DFT results

LDA predicts that tetragonal BeZnS2 [P-4m2] has an energy relative to the composition-weighted average of ZnS and BeS in their F-43m forms of 28.97 meV atom⁻¹.